First-principles data

monoclinic Ta3MoN4 (space group P2/m), (110)-oriented surface, film 7.5 angstroms in thickness by DFT-HSE06 -> density of states N(E) averaged over approximately EF ± 0.2 eV 0.389 states/eV per atom
spinel ZnGa2O4 (space group Fd-3m), Se substituting for Zn, 1 in 4 by DFT-HSE06 -> energy of substitution 5.6 eV
triclinic ordered AgTe0.5S0.5 (space group P1), zinc at the silver position (ZnAg) (site 3 of 4), 1 of 16 replaced by SG4 (remark: doubtful: it includes the strain energy of another functional's geometry) -> energy of substitution 0.2 eV
RbLi2SbBr6 (space group R-3) by DFT-PBEsol -> minimum optical phonon frequency ω_min at the Γ point (imaginary modes negative) 39.64 cm⁻¹
cubic Nb3Ag (space group Fm-3m) by PET-OMAD-S (machine-learned potential) -> elastic-constant Debye temperature TD 254.6 K
trigonal InGa5PSb5 (space group P3m1), neutral indium antisite on the gallium site (InGa) (site 3 of 5), relative to the pure elements, supercell of 36 atoms by DFT-HSE06 (remark: doubtful: it includes the strain energy of another functional's geometry) -> ΔEf 0.3 eV
tetragonal Au4In3Sb (space group I4/mmm), neutral missing gold atom (VAu) (next to 4 In and 2 Sb), 32-atom supercell by DFT-HSE06 (remark: doubtful) -> density of states N(E) averaged over approximately EF ± 0.4 eV 0.306 states/eV per atom
TiRh8, (110) film, about 11 Å thick ({100} on the underlying cubic axes) by DFT-HSE06 -> density of states N(E) averaged over approximately EF ± 0.2 eV 0.858 states/eV per atom
hexagonal Mg3Hf3Zr (space group P63/m), neutral zirconium antisite on the magnesium site (ZrMg), 28-atom supercell by DFT-r2SCAN -> density of states N(E) averaged over approximately EF ± 0.4 eV 0.806 states/eV per atom
TiMnIrSn (space group F-43m), (110) surface, 8.7 Å film by DFT (LDA) (remark: doubtful: it includes the strain energy of another functional's geometry) -> E_surf 2.6 J/m^2
SrGaP (space group Pnma), Te substituting for P, 1 in 8 by MACE-MPA-0 (machine-learned potential) (remark: doubtful: it relaxed to a cell whose proportions differ from the given one's by over 8%) -> energy of substitution -0.1 eV
monoclinic Sr2Bi2O5 (space group P21/c) by DFT-HSE06 -> theoretical largest eigenvalue gap in the neighborhood of the Fermi level 3.228 eV, theoretical HOMO-LUMO energy gap ΔEHL 3.228 eV
TiPo (space group P63/mmc), (11-20) surface, 5.6 Å film by r2SCAN+D3(BJ)+SOC (remark: doubtful: it includes the strain energy of another functional's geometry) -> E_surf 0.7 J/m^2
tetragonal MgNb2Ir3 (space group P4/mmm), (110)-oriented surface, film 6.2 angstroms in thickness by DFT-r2SCAN -> WF 4.4 eV
tetragonal Ni5AlSe2 (space group I4/mmm) by DFT-HSE06 -> density of states N(E) averaged over approximately EF ± 0.4 eV 0.304 states/eV per atom
orthorhombic Li2SnO3 (space group Cmc21), (100)-oriented surface, film 10.1 angstroms in thickness by rigid-ion Morse (force field) -> E_surf 0.7 J/m^2
rhombohedral Mg5ZnO6 (space group R3), silver at the magnesium position (AgMg) (site 3 of 3), 1 of 20 replaced by DFT-r2SCAN -> unit-cell parameter a 5.733 Å, c lattice constant 15.06 Å, average distance from the impurity site to the 4 nearest atoms 2.205 Å, atomic volume change ΔΩ/Ω0 0.922 %
LaIrZn (space group P-6m2) by r2SCAN+D3(BJ)-ATM+SOC -> E_f -0.6 eV per atom
InGaO3 II, sodium at the indium position (NaIn), 1 of 6 replaced by DFT-PBEsol -> net spin magnetisation per cell 2 Bohr magnetons, maximum atom-resolved spin moment 0.199 Bohr magnetons
rhombohedral ordered In0.25Al0.75Sb (space group R3m), (11-20)-oriented surface, film 8.8 angstroms in thickness by DFT-PBEsol -> conduction band minimum below the vacuum level 4.1 eV
monoclinic Sc2Se3 (space group P21/m), (010)-oriented surface, film 5.7 angstroms in thickness by DFT (LDA) (remark: doubtful: it includes the strain energy of another functional's geometry) -> E_surf 0.9 J/m^2
monoclinic Hf4CoBi2 (space group C2/c) by DFT-PBEsol -> density of states N(E) averaged over approximately EF ± 0.4 eV 0.759 states/eV per atom
tetragonal Ir2AuZn3 (space group P4/mmm), (110)-oriented surface, film 4.4 angstroms in thickness by DFT-HSE06 -> theoretical VBM–CBM gap 0.0 eV
ScInGe2O7 (space group C2), neutral O vacancy (site 1 of 4), 33-atom cell by DFT-HSE06 -> theoretical largest eigenvalue gap in the neighborhood of the Fermi level 3.527 eV, theoretical HOMO-LUMO energy gap ΔEHL 3.527 eV